DFT results

tetragonal Co4HfZrSi4 in P4/mmm, point defect Al_{Co}, 12.5% Al by GGA-PBE -> density of states N(E) averaged over approximately E_F ± 0.4 eV 0.551 states/eV per atom
hexagonal cobalt monoaluminide (CoAl) in P63/mmc by r²SCAN -> density of states N(E) averaged over approximately E_F ± 0.4 eV 0.644 states/eV per atom, spin polarization P close to the Fermi level -51.91 %, max. atomic spin moment m_s 0.935 Bohr magnetons